Simulation summary

Formula	System	Functional	Remark	kL (T = 200 K) [W m-1 K-1]	kL (T = 400 K) [W m-1 K-1]	kL (T = 600 K) [W m-1 K-1]
4H-SiC	gold at the silicon position, 4H structure, hexagonal Si lattice site, charge-neutral, spin moment 3 μB per defect, 1×10²⁰ defects per cm³, orientation-averaged	r2SCAN + T-matrix and Boltzmann transport	this method missed its lab check; leaves out scattering by the defect's spin or reorientation	179	113	84.2